Simulation summary

Compound; Space group; Method; Remark; Shortest interatomic distance involving Pb [angstrom]
Pb2ZrTiO6; Cm; PBEsol; -; 2.379
orthorhombic PbSrZr2O6; Amm2; r2SCAN; doubtful; 2.334